Simulation summary

GGA-PBEsol gives the point defect Ge_P (next to 4 In) in tetragonal In4AlP4Sb (I-4m2) (1 out of 12) a near-Fermi-level density of states (DOS, window half-width ≈ 0.4 eV) of 0.130 states/eV per atom.
HISS gives tetragonal CaAl2Se4 (I422) (remark: doubtful) a hole effective mass mh* harmonically averaged over directions of 0.913 m₀.